DFT results

hcp Zr (11-22)[1-100] symmetric tilt boundary | r²SCAN (remark: a lower structure may exist) | shortest Zr–Zr interatomic distance: 3.03 Å